First-principles data

monoclinic Mg3Te5Zn2 (Cm), lattice fixed to that of Cd3Zn2Te5; DFT-PBEsol; average nearest-neighbor distance ⟨d_NN⟩: 2.689 Å; average of the 4 shortest interatomic distances from the Mg site: 2.791 Å
tetragonal AlCu2Nb (P4/mmm); HSE12s; calculated E_gap: 0.00 eV
rhombohedral CoRu3Sc2 (R-3m), [0001] axis strained uniaxially by +1%; DFT (LDA); density of states within about 0.2 eV of the Fermi energy: 0.934 states/eV per atom; max. atomic spin moment m_s: 0.000 Bohr magnetons; total energy per atom referenced to zero strain: 1.171 meV atom⁻¹; uniaxial stress (tension positive): 2.513 GPa
orthorhombic Pb4SSe2Te (F222), (110) in-plane biaxial strain of +1.5%; PET-OMAD-S (machine-learned potential); atomic volume: 29.7 Å³ per atom